fluorinated α-Al2O3(0001), with 15.3 bridging F per nm², etch step *AlF3 + *O + HF(g) + HF(g) → *AlF3-F + *O-H + HF(g) (HF splitting its H-F bond over AlF3 and O, with a second HF as the proton's relay), 1.37 nm² cell by r2SCAN+rVV10 (remark: not checked against measurements) → E_coads of both molecules before reaction (negative if bound) -0.58 eV
amorphous indium zinc oxide with an atomic In:Zn ratio of 1:3, O atom (neighbours In at 2.04 Å (which has 5 O), Zn at 2.04 Å (4 O), Zn at 2.05 Å (5 O), Zn at 2.43 Å (5 O), Zn at 2.45 Å (5 O)), defect-free, quenched sample 2, 1 eV broadening, energy scale calibrated to ZnO's measured peak by r2SCAN with a full core hole (remark: such values missed their lab check; a learned potential made the glass) → O K-edge XANES onset energy at σ = 0.25 Mb 531.04 eV, O K-edge XAS centroid (528–548 eV) 538.07 eV, photon energy hν of the single maximum in the O K-edge photoabsorption cross-section 534.8 eV
monoclinic hafnium(IV) oxide [P2_1/c], Fe_Hf center, charge -1, spin 5/2, about C1 symmetry, nucleus: O with 1 Fe at 1.96 Å and 2 Hf at 2.02 to 2.11 Å, 1.96 Å from the atom with the most spin by r2SCAN on HSE06 geometries → ¹⁷O quadrupole coupling constant -1.42 MHz, net unpaired spin inside the atomic Voronoi polyhedron 0.160 electrons
LaCl3 in its bulk form [P63/m], etch reaction LaCl3(s) + CH4(g) → LaCl2(CH3)(g) + HCl(g) by rev-vdW-DF2//r2SCAN+rVV10 (remark: only r2SCAN+rVV10 has a lab check's verdict) → energy change of the overall reaction per etched atom 5.85 eV